DFT results

When bulk rock salt (Fm-3m) AlN is calculated with one-shot HSE06 on r2SCAN+rVV10 orbitals and geometries (remark: not checked against measurements), the excess energy over wurtzite bulk (P63mc) is 314.4 meV per cation.